When BaCaAuBi (F-43m) is calculated with r²SCAN, the lowest ω_opt(Γ) (< 0 if imaginary) is 36.24 cm^-1.